Calculated properties

compound  space group  system  method  remark  fraction of the adsorbate-free film's ballistic conductance along the same lattice direction
TaP  I4_1md  isolated 0.57 nm thick (001) slab, non-symmetric slab, 4 layers of atoms, tantalum-terminated upper face decorated with ordered nitrogen adatoms (9 nm⁻²), at 300 K, current parallel to the less resistive <100> axis in the film plane  PBEsol on rescaled r²SCAN geometries  not checked against measurements; for the clean film: functionals differ widely on its moments  1.33